Relaxed structures from a DFT study of an O dangling bond (backed by two Hf) near the interface of amorphous HfO2 on monolayer MoS2

They can include metastable forms and reference structures, such as a clean host or a free molecule. Learned potentials proposed many of the starting structures, and made any amorphous part.

A reaction's end (H9Hf46Mo16O96S32, charge +1), relaxed in r2SCAN+rVV10:
199
Lattice="12.6898 0 0 0 10.9897 0 0 0 19.6023" pbc="T T T"
S 7.691 1.417 1.51
S 10.898 1.427 1.542
S 9.31 4.144 1.525
S 12.492 4.148 1.54
S 6.105 4.157 1.532
S 1.379 6.904 1.525
S 7.693 6.909 1.504
S 10.895 6.891 1.487
S 2.966 9.674 1.535
S 6.109 9.672 1.548
S 9.301 9.684 1.514
S 12.496 9.668 1.493
S 1.374 1.417 1.55
S 4.519 1.423 1.55
S 2.945 4.157 1.575
S 4.512 6.927 1.564
Mo 9.291 5.996 3.05
Mo 10.903 8.734 3.031
Mo 2.946 0.501 3.115
Mo 6.118 0.506 3.097
Mo 9.286 0.512 3.069
Mo 12.473 0.487 3.088
Mo 1.365 3.24 3.127
Mo 4.539 3.247 3.115
Mo 7.706 3.249 3.07
Mo 10.893 3.256 3.099
Mo 2.95 5.994 3.113
Mo 6.122 5.997 3.083
Mo 12.477 5.992 3.074
Mo 1.375 8.738 3.071
Mo 7.704 8.74 3.062
Mo 4.538 8.751 3.109
S 7.706 1.427 4.639
S 10.859 1.407 4.641
S 6.141 4.173 4.645
S 9.289 4.18 4.631
S 1.36 6.915 4.649
S 7.719 6.917 4.62
S 10.867 6.912 4.591
S 9.311 9.632 4.573
S 12.474 9.626 4.604
S 1.339 1.392 4.661
S 4.538 1.413 4.672
S 2.962 4.166 4.685
S 12.465 4.185 4.659
S 4.551 6.912 4.659
S 2.942 9.648 4.66
S 6.141 9.658 4.657
H 8.988 10.137 6.67
H 11.265 7.454 6.941
H 8.98 3.42 7.136
O 2.476 2.062 7.223
O 12.034 2.602 7.331
O 11.875 10.694 7.251
O 9.119 10.812 7.347
H 6.264 5.444 7.412
O 12.136 7.537 7.351
Hf 10.696 1.22 7.53
O 6.676 6.316 7.546
O 1.578 4.78 7.603
O 3.623 6.63 7.647
O 5.307 3.888 7.787
O 4.29 9.818 7.82
O 8.918 2.837 7.914
O 1.886 9.807 7.955
Hf 3.081 0.545 8.319
O 5.148 1.111 8.272
Hf 1.012 2.87 8.326
Hf 3.574 4.733 8.274
O 11.006 5.021 8.336
Hf 12.639 9.317 8.377
Hf 0.094 5.848 8.549
O 7.536 8.99 8.468
Hf 3.235 8.244 8.625
Hf 6.571 2.61 8.657
Hf 5.958 10.229 8.848
O 1.279 7.54 9.059
O 7.478 0.689 9.253
O 1.016 1.134 9.296
Hf 7.175 7.055 9.252
O 10.444 0.735 9.433
O 9.088 6.445 9.398
O 10.684 8.857 9.382
Hf 9.079 10.077 9.387
O 2.958 3.194 9.585
O 7.453 4.42 9.566
Hf 9.59 4.415 9.583
O 5.274 8.094 9.58
O 0.568 4.274 9.88
O 3.698 5.536 10.175
O 3.139 0.19 10.328
O 0.408 9.731 10.334
O 12.199 6.563 10.448
O 5.934 2.554 10.532
O 11.105 3.199 10.558
O 3.037 8.299 10.76
O 8.422 8.553 10.823
O 5.764 10.585 10.788
Hf 10.199 7.365 10.893
O 8.541 2.663 11.011
O 6.481 6.232 11.11
Hf 1.141 0.526 11.181
Hf 0.87 7.98 11.162
Hf 10.293 1.584 11.308
O 10.244 5.354 11.349
Hf 4.598 6.976 11.29
O 8.863 10.944 11.313
Hf 7.092 1.077 11.419
Hf 2.949 3.968 11.45
Hf 6.845 4.168 11.564
Hf 12.192 4.683 11.593
Hf 4.008 10.191 11.854
O 1.509 5.383 11.983
O 1.793 2.283 12.108
O 11.62 8.307 12.092
O 12.028 0.781 12.203
O 4.877 4.217 12.312
O 5.207 8.606 12.495
O 2.022 10.194 12.471
Hf 8.231 9.304 12.732
O 8.217 4.677 13.048
O 9.254 7.413 12.95
O 1.5 7.838 13.039
O 4.497 0.605 13.086
O 6.88 2.436 13.064
O 3.756 6.523 13.149
O 7.113 10.881 13.17
O 9.825 1.757 13.315
O 12.31 3.587 13.352
O 9.919 9.864 13.512
O 12.151 6.148 13.589
O 2.753 4.018 13.719
Hf 1.791 6.046 13.982
Hf 11.01 8.017 13.993
Hf 11.168 0.392 14.137
Hf 1.317 2.567 14.146
O 6.027 5.945 14.209
Hf 8.545 3.022 14.316
Hf 5.029 7.742 14.331
Hf 5.896 0.87 14.446
Hf 8.06 6.295 14.379
O 7.184 8.31 14.388
Hf 1.563 9.42 14.373
Hf 4.63 4.464 14.45
O 12.231 9.628 14.508
O 1.702 0.504 14.648
O 3.489 8.99 14.856
Hf 11.577 4.823 15.032
O 4.807 2.495 15.132
O 10.039 6.255 15.092
O 12.445 1.75 15.365
O 0.861 4.498 15.412
O 1.117 7.46 15.378
O 7.871 4.552 15.525
O 3.391 5.818 15.488
O 7.528 1.791 15.555
O 10.264 3.348 15.562
O 5.665 10.241 15.618
O 10.167 0.567 15.819
O 9.966 8.721 15.846
O 2.294 2.554 16.091
O 5.224 7.752 16.376
O 7.871 6.939 16.475
O 5.299 4.51 16.582
Hf 7.048 8.883 16.583
O 1.616 9.613 16.631
Hf 1.289 0.658 16.69
O 11.909 6.193 16.699
Hf 3.87 9.467 16.841
Hf 11.231 2.023 17.094
Hf 4.253 2.397 17.082
Hf 10.13 7.1 17.086
O 8.068 10.501 17.114
O 3.344 0.48 17.268
Hf 7.204 5.059 17.333
Hf 0.821 7.648 17.282
Hf 10.252 10.155 17.332
O 12.061 0.085 17.397
Hf 1.319 3.899 17.355
Hf 3.824 5.976 17.449
Hf 7.753 1.525 17.52
H 11.543 4.867 17.637
O 11.85 3.948 17.748
O 3.027 7.879 17.798
O 11.629 8.417 17.843
O 5.807 1.494 17.907
O 1.676 5.857 17.871
O 0.614 2.115 17.993
O 7.809 3.413 18.138
O 3.288 3.932 18.052
O 5.625 9.44 18.123
O 9.748 1.214 18.214
O 9.17 5.637 18.224
O 8.984 8.512 18.257
O 5.685 6.066 18.521
H 5.798 10.32 18.496
H 9.487 4.895 18.754
H 5.846 6.811 19.113
H 8.88 8.362 19.202

A reaction's end (H9Hf46Mo16O96S32, charge +1), relaxed in r2SCAN+rVV10:
199
Lattice="12.6898 0 0 0 10.9897 0 0 0 19.6023" pbc="T T T"
S 4.371 1.466 1.543
S 7.549 1.469 1.522
S 5.959 4.204 1.525
S 9.151 4.201 1.523
S 1.216 6.944 1.526
S 4.365 6.961 1.542
S 7.548 6.953 1.506
S 10.723 6.955 1.526
S 2.804 9.715 1.533
S 5.956 9.719 1.546
S 9.146 9.736 1.524
S 12.331 9.713 1.506
S 1.215 1.462 1.554
S 10.739 1.473 1.558
S 2.787 4.198 1.567
S 12.328 4.189 1.554
Mo 2.793 0.548 3.109
Mo 12.32 0.534 3.098
Mo 5.965 0.553 3.092
Mo 9.132 0.559 3.081
Mo 1.211 3.282 3.129
Mo 4.385 3.292 3.102
Mo 7.554 3.302 3.072
Mo 10.728 3.305 3.106
Mo 2.798 6.037 3.101
Mo 5.967 6.044 3.071
Mo 9.13 6.041 3.063
Mo 12.313 6.037 3.081
Mo 1.216 8.78 3.071
Mo 4.381 8.789 3.093
Mo 7.547 8.787 3.059
Mo 10.742 8.789 3.052
S 7.549 1.476 4.641
S 10.711 1.454 4.648
S 5.981 4.224 4.632
S 9.129 4.228 4.64
S 1.21 6.953 4.638
S 4.397 6.955 4.64
S 7.553 6.965 4.617
S 10.71 6.959 4.608
S 2.794 9.69 4.644
S 5.98 9.702 4.643
S 9.142 9.682 4.579
S 12.322 9.675 4.607
S 1.202 1.441 4.66
S 4.387 1.461 4.656
S 2.813 4.209 4.666
S 12.308 4.227 4.66
H 9.047 10.097 6.714
H 11.16 7.423 7.108
O 2.489 2.025 7.171
H 9.06 3.406 7.169
O 11.891 10.657 7.231
O 12.076 2.564 7.283
H 6.322 5.411 7.439
O 12.091 7.508 7.35
O 9.159 10.8 7.362
O 6.748 6.284 7.528
Hf 10.73 1.196 7.582
O 1.599 4.765 7.583
O 3.645 6.617 7.605
O 5.339 3.867 7.77
O 4.313 9.796 7.791
O 8.977 2.785 7.912
O 1.904 9.785 7.928
O 5.182 1.082 8.235
Hf 3.108 0.516 8.301
Hf 1.041 2.853 8.317
Hf 3.608 4.721 8.265
O 11.011 4.98 8.319
Hf 12.655 9.284 8.389
O 7.588 8.965 8.471
Hf 0.101 5.815 8.555
Hf 3.251 8.225 8.607
Hf 6.605 2.576 8.657
Hf 5.991 10.196 8.833
O 1.285 7.522 9.016
O 7.513 0.662 9.245
O 1.039 1.11 9.268
Hf 7.228 7.028 9.254
O 9.134 6.422 9.432
O 10.72 8.83 9.402
Hf 9.117 10.042 9.422
O 10.506 0.689 9.464
O 2.973 3.175 9.544
O 7.495 4.385 9.545
O 5.311 8.08 9.539
Hf 9.625 4.391 9.617
O 0.569 4.247 9.856
O 3.737 5.515 10.144
O 3.17 0.169 10.297
O 0.439 9.71 10.331
O 12.216 6.535 10.443
O 5.96 2.524 10.514
O 11.137 3.172 10.574
O 3.06 8.277 10.721
O 5.794 10.563 10.76
O 8.464 8.522 10.855
O 8.573 2.637 11.011
Hf 10.24 7.336 10.966
O 6.512 6.212 11.076
Hf 1.168 0.515 11.169
Hf 0.877 7.949 11.161
Hf 10.328 1.558 11.343
Hf 4.63 6.972 11.266
O 8.9 10.919 11.321
Hf 7.119 1.046 11.424
Hf 2.999 3.953 11.444
O 10.28 5.321 11.381
Hf 6.87 4.147 11.556
Hf 12.231 4.654 11.634
Hf 4.047 10.187 11.846
O 1.553 5.361 11.944
O 1.821 2.28 12.073
O 11.665 8.258 12.144
O 12.069 0.742 12.21
O 4.925 4.216 12.279
O 5.229 8.591 12.465
O 2.073 10.225 12.459
Hf 8.301 9.282 12.771
O 4.559 0.626 13.03
O 6.89 2.412 13.042
O 8.219 4.66 13.04
O 9.319 7.376 13.005
O 1.542 7.861 13.001
O 3.783 6.527 13.096
O 7.148 10.852 13.164
O 9.832 1.675 13.319
O 12.336 3.535 13.353
O 12.222 6.107 13.587
O 9.987 9.812 13.557
O 2.841 3.986 13.674
Hf 1.84 6.048 13.955
Hf 1.37 2.57 14.126
Hf 11.105 7.898 14.11
Hf 11.212 0.336 14.153
O 6.054 5.935 14.176
Hf 8.566 3.016 14.3
Hf 5.041 7.72 14.309
Hf 5.929 0.88 14.431
Hf 8.079 6.274 14.395
O 7.197 8.314 14.359
Hf 1.643 9.436 14.359
Hf 4.695 4.442 14.458
O 12.297 9.567 14.573
O 1.762 0.526 14.659
O 3.608 9.116 14.81
O 4.84 2.479 15.139
Hf 11.612 4.755 15.128
O 10.01 6.107 15.127
O 0.99 4.547 15.284
O 1.453 7.521 15.338
O 12.497 1.734 15.356
O 3.492 5.834 15.442
O 7.574 1.751 15.534
O 10.23 3.24 15.466
O 7.84 4.51 15.548
O 5.762 10.317 15.68
O 10.233 0.504 15.847
O 9.963 8.67 15.9
O 2.329 2.583 16.1
O 12.012 6.62 16.256
O 5.278 7.8 16.337
O 7.871 6.967 16.425
Hf 7.112 8.898 16.546
O 5.296 4.485 16.605
O 1.686 9.662 16.625
Hf 1.33 0.706 16.71
Hf 3.934 9.503 16.831
Hf 11.27 2.086 17.042
Hf 4.294 2.472 17.101
O 11.904 4.095 17.111
Hf 10.166 7.002 17.136
Hf 0.863 7.719 17.193
O 8.141 10.482 17.242
O 3.388 0.52 17.304
Hf 1.288 3.974 17.256
O 12.123 0.118 17.445
Hf 7.337 5.09 17.406
Hf 3.865 5.975 17.418
Hf 10.342 10.101 17.351
Hf 7.811 1.506 17.491
O 1.664 5.917 17.799
O 3.12 7.907 17.797
O 5.85 1.533 17.932
O 11.687 8.439 17.924
O 0.595 2.218 18.01
O 3.288 3.992 18.076
O 5.699 9.405 18.141
O 9.78 1.338 18.212
O 9.129 5.634 18.179
O 7.71 3.365 18.253
O 9.066 8.458 18.301
O 5.73 6.134 18.507
H 5.904 10.28 18.506
H 11.693 5.505 18.62
H 5.881 7.019 18.864
H 11.757 6.139 19.023
H 8.927 8.19 19.213

A reaction's end (H9Hf46Mo16O96S32, charge +1), relaxed in r2SCAN+rVV10:
199
Lattice="12.6898 0 0 0 10.9897 0 0 0 19.6023" pbc="T T T"
S 4.415 1.483 1.548
S 7.587 1.486 1.53
S 6 4.217 1.537
S 9.177 4.223 1.544
S 12.369 4.207 1.546
S 1.265 6.96 1.524
S 4.411 6.978 1.548
S 7.588 6.97 1.51
S 10.776 6.953 1.498
S 2.851 9.732 1.532
S 5.999 9.736 1.548
S 12.377 9.726 1.496
S 9.184 9.751 1.52
S 1.259 1.477 1.55
S 10.776 1.486 1.561
S 2.833 4.213 1.569
Mo 10.789 8.797 3.034
Mo 12.361 0.547 3.091
Mo 2.834 0.563 3.11
Mo 6.006 0.568 3.099
Mo 9.173 0.571 3.083
Mo 1.252 3.297 3.125
Mo 4.426 3.307 3.111
Mo 7.591 3.316 3.088
Mo 10.768 3.322 3.104
Mo 2.841 6.053 3.103
Mo 6.01 6.06 3.079
Mo 9.177 6.06 3.063
Mo 12.358 6.053 3.075
Mo 1.259 8.795 3.066
Mo 4.425 8.806 3.097
Mo 7.59 8.803 3.061
S 7.593 1.485 4.649
S 10.753 1.468 4.645
S 6.019 4.24 4.645
S 9.174 4.247 4.646
S 1.252 6.97 4.637
S 4.438 6.972 4.645
S 7.6 6.983 4.621
S 10.759 6.977 4.598
S 2.834 9.706 4.644
S 6.023 9.716 4.647
S 9.196 9.691 4.573
S 12.361 9.687 4.597
S 1.239 1.456 4.656
S 4.426 1.475 4.663
S 2.849 4.225 4.669
S 12.35 4.243 4.655
H 9.053 10.095 6.711
H 11.163 7.417 7.11
O 2.486 2.023 7.179
H 9.059 3.405 7.17
O 11.883 10.65 7.23
O 12.074 2.562 7.288
H 6.313 5.409 7.436
O 12.093 7.502 7.355
O 9.149 10.801 7.359
O 6.741 6.28 7.525
Hf 10.727 1.193 7.581
O 1.595 4.76 7.591
O 3.641 6.61 7.609
O 5.331 3.863 7.772
O 4.307 9.79 7.794
O 8.976 2.785 7.915
O 1.899 9.779 7.928
O 5.174 1.078 8.239
Hf 3.101 0.511 8.305
Hf 1.037 2.849 8.324
Hf 3.601 4.715 8.272
O 11.01 4.978 8.326
Hf 12.651 9.281 8.39
O 7.579 8.962 8.469
Hf 0.098 5.811 8.564
Hf 3.248 8.219 8.611
Hf 6.598 2.574 8.66
Hf 5.983 10.193 8.835
O 1.283 7.519 9.025
O 7.504 0.659 9.244
O 1.033 1.103 9.271
Hf 7.218 7.024 9.252
O 9.126 6.418 9.425
O 10.71 8.827 9.395
Hf 9.107 10.042 9.418
O 10.499 0.686 9.463
O 7.487 4.383 9.547
O 5.304 8.072 9.543
O 2.967 3.17 9.553
Hf 9.618 4.387 9.616
O 0.564 4.24 9.866
O 3.724 5.512 10.151
O 3.162 0.162 10.301
O 0.433 9.707 10.332
O 5.952 2.522 10.516
O 12.217 6.53 10.451
O 11.129 3.169 10.576
O 3.057 8.273 10.728
O 8.456 8.521 10.85
O 5.786 10.556 10.764
O 8.564 2.635 11.007
Hf 10.231 7.334 10.951
O 6.508 6.208 11.078
Hf 1.162 0.512 11.175
Hf 0.878 7.95 11.166
Hf 10.316 1.554 11.341
Hf 4.627 6.962 11.272
O 8.887 10.917 11.319
Hf 7.107 1.044 11.426
O 10.275 5.322 11.38
Hf 2.993 3.947 11.456
Hf 6.867 4.143 11.563
Hf 12.222 4.646 11.639
Hf 4.036 10.174 11.847
O 1.54 5.349 11.961
O 1.811 2.276 12.08
O 11.654 8.262 12.126
O 12.06 0.746 12.206
O 4.921 4.211 12.282
O 5.221 8.582 12.476
O 2.061 10.212 12.461
Hf 8.283 9.278 12.768
O 4.543 0.615 13.032
O 6.884 2.408 13.041
O 8.221 4.651 13.046
O 9.307 7.376 12.996
O 1.538 7.85 13.012
O 3.776 6.512 13.1
O 7.134 10.846 13.164
O 9.828 1.685 13.318
O 12.327 3.538 13.364
O 9.967 9.824 13.547
O 12.226 6.124 13.637
O 2.841 3.974 13.68
Hf 1.824 6.038 13.968
Hf 1.363 2.569 14.138
Hf 11.081 7.921 14.079
Hf 11.21 0.347 14.153
O 6.057 5.921 14.178
Hf 8.561 3.005 14.312
Hf 5.027 7.698 14.315
Hf 5.912 0.858 14.435
Hf 8.084 6.265 14.403
O 7.189 8.299 14.368
Hf 1.62 9.426 14.367
Hf 4.692 4.431 14.47
O 12.284 9.583 14.535
O 1.746 0.515 14.658
O 3.567 9.053 14.821
O 4.831 2.463 15.141
O 10.041 6.136 15.128
Hf 11.61 4.743 15.165
O 0.998 4.534 15.288
O 12.488 1.738 15.375
O 3.482 5.827 15.45
O 1.351 7.5 15.359
O 7.55 1.745 15.53
O 10.218 3.232 15.501
O 7.87 4.518 15.553
O 5.7 10.271 15.649
O 10.233 0.524 15.843
O 10.042 8.665 15.881
O 2.328 2.563 16.108
O 7.886 6.957 16.434
O 5.245 7.751 16.355
O 12.025 6.468 16.471
Hf 7.067 8.864 16.541
O 5.32 4.476 16.598
O 1.674 9.643 16.63
Hf 1.325 0.691 16.712
Hf 3.904 9.481 16.834
Hf 11.257 2.059 17.076
Hf 4.299 2.436 17.106
O 11.945 4.047 17.098
Hf 10.162 7.01 17.142
O 8.12 10.44 17.099
Hf 0.874 7.677 17.247
O 3.374 0.499 17.308
Hf 1.299 3.954 17.269
O 12.123 0.098 17.43
Hf 7.393 5.054 17.43
Hf 3.894 5.955 17.424
Hf 10.321 10.111 17.359
Hf 7.787 1.457 17.484
O 1.707 5.878 17.839
O 3.102 7.886 17.812
O 5.844 1.47 17.929
O 0.593 2.188 18.028
O 11.698 8.425 17.956
O 3.319 3.958 18.08
O 5.666 9.423 18.132
O 9.76 1.115 18.223
O 7.824 3.318 18.187
O 9.169 5.668 18.221
O 9.063 8.497 18.301
H 5.845 10.327 18.445
O 5.766 6.079 18.522
H 10.676 3.698 18.779
H 5.929 6.936 18.937
H 10.345 3.078 19.05
H 8.984 8.198 19.211

A reaction's end (H7Hf46Mo16O96S32, net moment 1 μB), relaxed in r2SCAN+rVV10:
197
Lattice="12.6898 0 0 0 10.9897 0 0 0 19.6023" pbc="T T T"
S 1.358 1.5 1.523
S 4.505 1.507 1.528
S 7.676 1.502 1.492
S 10.879 1.51 1.517
S 6.091 4.24 1.513
S 9.288 4.234 1.487
S 12.469 4.229 1.508
S 1.364 6.987 1.499
S 4.498 7.012 1.541
S 7.674 6.992 1.482
S 10.873 6.971 1.459
S 2.951 9.758 1.511
S 6.093 9.761 1.53
S 9.283 9.77 1.483
S 12.481 9.753 1.465
S 2.931 4.243 1.55
Mo 9.271 0.593 3.046
Mo 7.695 3.336 3.049
Mo 9.274 6.076 3.025
Mo 12.458 6.074 3.045
Mo 1.358 8.822 3.045
Mo 7.689 8.824 3.038
Mo 10.886 8.817 3
Mo 2.93 0.587 3.091
Mo 6.102 0.593 3.079
Mo 12.457 0.571 3.062
Mo 1.347 3.324 3.097
Mo 4.522 3.331 3.093
Mo 10.87 3.339 3.072
Mo 2.934 6.079 3.09
Mo 6.104 6.082 3.062
Mo 4.522 8.836 3.087
S 9.299 9.713 4.544
S 1.323 1.479 4.635
S 7.694 1.511 4.619
S 10.844 1.486 4.621
S 6.124 4.257 4.623
S 9.274 4.264 4.61
S 12.446 4.266 4.631
S 1.341 6.998 4.622
S 4.533 6.997 4.638
S 7.703 7.001 4.597
S 10.851 6.997 4.564
S 2.923 9.734 4.636
S 6.126 9.742 4.635
S 12.456 9.708 4.576
S 4.52 1.499 4.651
S 2.943 4.248 4.66
H 9.009 10.092 6.683
H 11.248 7.411 6.976
O 2.483 2.004 7.224
H 9.011 3.381 7.156
O 12.055 2.549 7.336
O 11.88 10.636 7.268
H 6.288 5.395 7.414
O 12.126 7.484 7.37
O 9.133 10.768 7.358
O 6.703 6.267 7.54
Hf 10.711 1.172 7.55
O 1.579 4.732 7.61
O 3.631 6.589 7.619
O 5.315 3.839 7.779
O 4.294 9.758 7.819
O 8.94 2.781 7.919
O 1.89 9.743 7.963
Hf 3.085 0.48 8.317
O 5.156 1.052 8.258
Hf 1.032 2.82 8.34
Hf 3.583 4.697 8.261
O 11.001 4.955 8.345
Hf 12.643 9.26 8.407
O 7.554 8.94 8.478
Hf 0.087 5.787 8.565
Hf 3.241 8.184 8.635
Hf 6.575 2.554 8.655
Hf 5.966 10.173 8.845
O 1.284 7.476 9.062
O 7.486 0.64 9.251
O 1.027 1.076 9.295
Hf 7.189 7.004 9.255
O 10.456 0.686 9.446
O 9.099 6.397 9.424
O 10.692 8.814 9.411
Hf 9.087 10.027 9.409
O 2.967 3.166 9.575
O 7.459 4.367 9.556
Hf 9.593 4.365 9.611
O 5.285 8.047 9.573
O 0.577 4.224 9.903
O 3.688 5.524 10.147
O 3.155 0.141 10.321
O 12.176 6.512 10.444
O 0.428 9.67 10.36
O 5.934 2.502 10.521
O 11.109 3.157 10.58
O 3.048 8.256 10.769
O 5.778 10.533 10.78
Hf 10.199 7.318 10.942
O 8.429 8.505 10.855
O 8.544 2.618 11.016
O 6.492 6.188 11.093
Hf 1.152 0.486 11.192
Hf 0.864 7.899 11.176
Hf 10.298 1.534 11.326
Hf 4.609 6.93 11.302
O 8.865 10.896 11.32
Hf 7.09 1.027 11.429
Hf 2.921 3.967 11.434
O 10.242 5.304 11.383
Hf 6.833 4.126 11.554
Hf 12.186 4.64 11.634
Hf 4.025 10.145 11.856
O 1.497 5.408 11.961
O 1.775 2.272 12.087
O 11.627 8.232 12.129
O 12.036 0.726 12.206
O 4.869 4.228 12.27
O 5.238 8.563 12.494
O 2.062 10.213 12.491
Hf 8.249 9.26 12.77
O 4.533 0.583 13.049
O 6.847 2.401 13.042
O 8.189 4.647 13.038
O 9.271 7.356 12.997
O 1.498 7.857 13.035
O 3.749 6.521 13.141
O 7.128 10.844 13.188
O 9.799 1.66 13.307
O 12.298 3.549 13.368
O 9.943 9.799 13.534
O 2.774 3.995 13.676
O 12.187 6.124 13.652
Hf 1.783 6.046 13.99
Hf 11.175 0.326 14.148
Hf 1.315 2.567 14.138
Hf 11.056 7.912 14.063
O 6.021 5.921 14.199
Hf 8.53 2.984 14.288
Hf 5.022 7.714 14.343
Hf 4.631 4.435 14.44
Hf 8.059 6.243 14.399
O 7.193 8.279 14.422
Hf 1.6 9.426 14.383
Hf 5.89 0.856 14.451
O 12.252 9.558 14.553
O 1.7 0.514 14.665
O 3.556 9.073 14.836
O 4.775 2.467 15.123
Hf 11.565 4.752 15.172
O 9.996 6.146 15.151
O 0.936 4.535 15.318
O 12.438 1.735 15.355
O 1.371 7.508 15.38
O 7.518 1.762 15.545
O 10.183 3.242 15.464
O 7.811 4.497 15.52
O 3.435 5.805 15.469
O 5.703 10.273 15.675
O 10.179 0.51 15.821
O 9.949 8.679 15.892
O 2.258 2.567 16.106
O 12.008 6.523 16.412
O 5.238 7.77 16.373
O 7.835 6.905 16.505
O 5.261 4.456 16.59
Hf 7.07 8.875 16.606
O 1.641 9.652 16.642
Hf 1.273 0.696 16.715
Hf 3.888 9.489 16.847
Hf 11.216 2.075 17.046
Hf 4.225 2.436 17.092
Hf 10.206 7.101 17.119
O 11.831 4.07 17.153
O 8.074 10.504 17.154
O 3.336 0.504 17.297
Hf 1.22 3.96 17.291
Hf 7.181 4.999 17.347
Hf 0.837 7.708 17.251
O 12.074 0.1 17.415
Hf 3.794 5.961 17.444
Hf 10.264 10.171 17.374
Hf 7.745 1.517 17.512
O 3.059 7.891 17.804
O 5.797 1.546 17.916
O 1.63 5.897 17.851
O 11.63 8.441 17.949
O 0.535 2.193 18.013
O 3.239 3.966 18.054
O 9.746 1.229 18.202
O 7.836 3.393 18.17
O 8.97 5.781 18.174
O 5.641 9.416 18.15
O 8.971 8.514 18.258
O 5.649 6.04 18.515
H 5.826 10.285 18.538
H 5.827 6.828 19.043
H 8.822 8.273 19.178
